{"formula": "monoclinic KO3Cl", "sg": "P21/m", "case": "F substituting for Cl, 1 in 8", "xc": "SevenNet-l3i5 (machine-learned potential)", "ΔE_sub [eV]": 2.81}
{"formula": "LiMg14Sn", "sg": "Amm2", "case": "neutral Mg vacancy (site 6 of 7), 32-atom cell, from the pure elements", "xc": "GGA-PBEsol", "formation energy E_f [eV]": 0.69}
{"formula": "corundum (alumina)", "case": "(0001) face, 8.7 Å thick layer", "experiment": "Al2O3 (phase not stated): electron affinity 1.92 eV", "xc": "HSE06@PBE", "EA [eV]": 1.48}
{"formula": "monoclinic Co2 Cu1", "sg": "P2/m", "xc": "rev-vdW-DF2", "calculated E_g [eV]": 0.00}
{"formula": "gallium (Ga)", "case": "(010)-oriented film, thickness t ≈ 12 Å", "xc": "r²SCAN", "work function φ [eV]": 4.56}
{"formula": "orthorhombic Ge1 O6 Pb1 Si1 Sr1", "sg": "Pmmm", "xc": "GGA-PBEsol", "ΔE_f [eV atom⁻¹]": -2.12}
{"formula": "beta-Si3N4", "sg": "P63/m", "case": "neutral Si vacancy, 28-atom cell, Si-rich", "xc": "WC", "remark": "doubtful: it includes the strain energy of another functional's geometry", "formation energy E_f [eV]": 11.57}
{"formula": "tetragonal Ir1 O4 Ru1", "sg": "P4̄2₁m", "case": "Al on the Ru site, substituted fraction x = 1/4", "xc": "BLYP", "ΔE_sub [eV]": -4.44}
{"formula": "trigonal Ge2 Sc2 Se5", "sg": "P3̄m1", "case": "free-standing 2D crystal, 1-layer", "xc": "HSE", "calculated minimum direct band gap [eV]": 1.387}
{"formula": "orthorhombic Au1 Cu1 (100)", "sg": "Pmmn", "case": "8.4 Å thick layer", "xc": "GGA-PBEsol", "surface energy per unit area [J/m2]": 1.49}
{"formula": "rock salt zinc oxide (110)", "sg": "Fm3̄m", "case": "7.7 Å thick layer", "experiment": "ZnO (P63mc): work function 4.6 eV", "xc": "BLYP", "work function φ [eV]": 4.90}
{"formula": "monoclinic ordered ZnS₀.₅Se₀.₅", "sg": "Cm", "case": "neutral Zn-site vacancy (site 1 of 6), 36-site supercell, all Δμ = 0 relative to the elemental phases", "xc": "PBE+rVV10L", "remark": "doubtful: it includes the strain energy of another functional's geometry", "formation energy E_f [eV]": 2.96}
{"formula": "Mo3WSi8", "sg": "Immm", "case": "(010) surface, 7.9 Å film", "xc": "WC", "density of electronic states g(E) within roughly 0.2 eV on either side of the Fermi level [states/eV per atom]": 0.476}
{"formula": "YScInN3", "sg": "Imm2", "case": "(100) surface, 10.0 Å film", "xc": "GGA-PBE", "surface energy per unit area [J/m2]": 1.98}
{"formula": "CaBrCl", "sg": "P2/m", "xc": "MS2", "remark": "doubtful: it includes the strain energy of another functional's geometry", "CaBr₂–CaCl₂ mixing energy (Pnnm endmembers as reference) [meV atom⁻¹]": 2.823}
{"formula": "gallium oxide (Ga₂O₃)", "case": "(100)-oriented film, around 12 angstroms thick, outermost gallium swapped out for aluminum", "xc": "r²SCAN", "EA [eV]": 3.51}
{"formula": "monoclinic Ge1 O6 Ti2", "sg": "C2", "xc": "GGA-PBEsol", "GeO₂–TiO₂ mixing energy (P3221 endmembers as reference) [meV atom⁻¹]": 1.158}
{"formula": "SnGe2SeTe2", "sg": "P3m1", "case": "(11-20) surface, 6.3 Å film", "xc": "HSE06@PBE", "calculated E_g [eV]": 1.00}
{"formula": "monoclinic C6 Hf2 Nb1 Ta3", "sg": "Pm", "case": "neutral Hf-site vacancy (site 2 of 2), 24-site supercell, all Δμ = 0 relative to the elemental phases", "xc": "r²SCAN", "formation energy E_f [eV]": 6.22}
{"formula": "Ga4Al2P3N3", "sg": "Pm", "xc": "PET-MAD-S 1.6 (machine-learned potential)", "ΔE_f [eV atom⁻¹]": -0.55}
{"formula": "Na3BS3", "sg": "C2/c", "xc": "r²SCAN+D3(BJ)", "CBM effective mass [m0]": 1.66}
{"formula": "tetragonal Cd1 Mg2 O4 Zn1 (110)", "sg": "P4mm", "case": "8.9 Å thick layer", "xc": "MACE-MPA-0 (machine-learned potential)", "surface energy per unit area [J/m2]": 0.54}
{"formula": "tetragonal La1 Mg7", "sg": "P4/mmm", "case": "neutral Mg self-interstitial, 64-atom supercell at +2% equibiaxial strain parallel to (001), La-rich growth conditions", "xc": "GGA-PBE", "remark": "doubtful: it includes the strain energy of another functional's geometry", "formation energy E_f [eV]": 2.34}
{"formula": "CoAgAs2", "sg": "P-3m1", "xc": "GGA-PBE", "bulk modulus [GPa]": 96}
{"formula": "hafnium trisulfide (HfS₃)", "case": "free-standing 2D crystal", "xc": "HSE03", "ionization potential (IP) [eV]": 6.38}
{"formula": "rhombohedral Co3 Ir1 Si4", "sg": "R3", "xc": "MACE-MPA-0 (machine-learned potential)", "ΔE_f [eV atom⁻¹]": -0.61}
{"formula": "monoclinic ordered MoS₁.₅Se₀.₅", "sg": "Pm", "xc": "r²SCAN+D3(BJ)", "a-axis lattice constant [Å]": 5.544, "unit-cell parameter b [Å]": 3.204, "cell length c [Å]": 6.524, "D_calc [g/cm³]": 5.482, "nearest-neighbor distance averaged over all atoms [Å]": 2.419, "lattice angle β of the conventional cell [deg]": 106.4}
{"formula": "rhombohedral C1 N1 Na1 O1 (112̄0)", "sg": "R3m", "case": "5.2 Å thick layer", "xc": "GGA-PBE", "EA [eV]": 1.43}
{"formula": "PbCl2-type barium chloride (010)", "case": "7.0 Å thick layer", "xc": "PBEsol+D3", "remark": "doubtful: it includes the strain energy of another functional's geometry", "surface energy per unit area [J/m2]": 0.48}
{"formula": "orthorhombic ordered Zr₀.₅Ti₀.₅O₂", "sg": "Pmn2₁", "experiment": "Zr0.5Ti0.5O2 (orthorhombic, Pbcn): density 5.15 g/cm³ (theoretical density from unit cell)", "xc": "GGA-PBEsol", "a-axis lattice constant [Å]": 3.894, "unit-cell parameter b [Å]": 6.240, "cell length c [Å]": 9.273, "D_calc [g/cm³]": 2.994, "nearest-neighbor distance averaged over all atoms [Å]": 1.884, "closest atom–atom distance [Å]": 1.791}
{"formula": "monoclinic Hf3 S4 Se2", "sg": "C2/m", "xc": "LDA", "cell volume per atom [Å^3/atom]": 21.6}
{"formula": "monoclinic Ga1 O3 Sc1", "sg": "Cm", "case": "neutral interstitial Cu, simulation box of 30 atoms", "xc": "HSEsol", "calculated largest gap near E_F [eV]": 1.396, "calculated energy of the lowest unoccupied state relative to the highest occupied state [eV]": 0.951, "net magnetic moment of the simulation cell (spin only) [Bohr magnetons]": 1, "highest spin moment of any atom [Bohr magnetons]": 0.241}